Calculated properties

crystal & space group & system & functional & remark & CBM effective mass [mₑ] \\
\hline
MgCdGeSiO6 & R3 & - & r²SCAN & - & 0.32 \\
Al$_{4}$P$_{3}$As & Amm2 & - & GGA-PBEsol & - & 0.30 \\
YSi$_{2}$NbO$_{8}$ & I$\bar{4}$ & under biaxial strain of +1.5% in the (100) plane & GGA-PBE & doubtful: the k-points may have missed a band edge, or a crossing of bands & 4.46 \\
NaLi$_{3}$H$_{4}$ & Pmmm & under biaxial strain of -0.75% in the (100) plane & GGA-PBEsol & - & 0.35 \\
dilithium metasilicate (Li$_{2}$SiO$_{3}$) & Cmc2$_{1}$ & under biaxial strain of -3.6% in the (001) plane & rev-vdW-DF2 & - & 0.55 \\
anhydrous calcium sulfate (CaSO$_{4}$) & Cmcm & - & LDA+U & - & 0.61 \\
FeCl3 & - & sheet & LDA & doubtful & 1.26 \\
Ge$_{3}$Si$_{3}$N$_{8}$ & Cc & under biaxial strain of -1% in the (100) plane & r2SCAN+D3(BJ)-ATM & - & 0.37 \\
InF3 & Pm-3m & -3.6% biaxial strain in the (001) plane, other dimensions held & GGA-PBEsol & - & 0.43 \\
Ca$_{2}$SnGeF$_{8}$ & P4mm & at the lattice parameters of Sr$_{2}$SnGeF$_{8}$ & rVV10 & - & 0.79 \\
Pb$_{2}$TiSnO$_{6}$ & R3m & - & GGA-PBE & doubtful & 0.42 \\
SrCaNCl & R3m & - & PBE+D3 & - & 0.60 \\
LiAg$_{3}$H$_{4}$F$_{8}$ & R$\bar{3}$m & under an applied pressure of 1.5 GPa & LDA & - & 0.59 \\
ZrTi3O8 & C222 & - & WC & - & 0.66 \\
Cd$_{2}$Zn$_{2}$S$_{3}$Se & P3m1 & - & GGA-PBE & - & 0.12 \\
indium(II) selenide (InSe) & - & two-dimensional crystal & PBE+D4 & - & 0.18 \\
Na3BrI2 & P-3m1 & - & GGA-PBE & - & 0.30 \\
GaBSb2 & P-4m2 & - & TASK & doubtful & 0.07 \\
GaSbO4 & P3121 & - & GGA-PBEsol & - & 0.41 \\
MgMnSeTe & Pmm2 & - & MS2 & - & 0.53 \\
Cd$_{4}$Pb$_{2}$S$_{5}$Te & P3m1 & - & GGA-PBE & - & 0.26 \\
CuNaO4Sc2 & #12 & - & WC & - & 0.60 \\
Hf3SnO8 & P-4m2 & at 2 GPa & GGA-PBEsol & - & 0.44 \\
HfGeSi4N8 & Pm & - & revPBE & - & 0.58 \\